{"formula": "Ba2NiF6", "sg": "P-3m1", "case": "(10-10) surface, 9.9 Å film", "xc": "r2SCAN+rVV10", "electron affinity (EA) [eV]": 0.79}